Within transition-state theory on r2SCAN+rVV10 (no better than guessing on published processes), the initial uptake of MoCl5 after the inhibitor 3-hexyne (100 Pa; a full layer wherever it stays) on Mo(110) (clean) vs. a-Ta2O5 (4.7 OH nm⁻²) (precursor at 10 Pa) (remark: this method missed its lab check on sticking probabilities; first steps on ideal surfaces, not a film's selectivity; one patch of a glass that a learned potential made; the slab has a lower form; this approach missed its lab check on selectivity; uptake on Mo(110) is rough; uptake on Ta2O5 may be too high) is found to have a log10 uptake rate on Mo(110) minus log10 uptake rate on Ta2O5 at 250 °C of 0.0.